Q: What does MACE-MPA-0+D3(BJ) (machine-learned potential) give for rhombohedral scandium aluminate (space group R32)?
A: The lowest optical phonon at the zone centre (negative if imaginary) is 203.6 cm⁻¹.

Task: estimate the DFT (PBEsol) result for a sheet of titanium ditelluride.
Answer: lowest optical phonon at the zone centre (negative if imaginary) 94.54 cm⁻¹

Q: What does PET-OMat-S (machine-learned potential) give for hexagonal AgNi3InBi (space group P-6m2)?
A: The lowest optical phonon at the zone centre (negative if imaginary) is -53.60 cm⁻¹.

Q: What does MACE-MPA-0 (machine-learned potential) give for hexagonal VMo2CrN4 (space group P-6m2)?
A: The lowest optical phonon at the zone centre (negative if imaginary) is 105.6 cm⁻¹.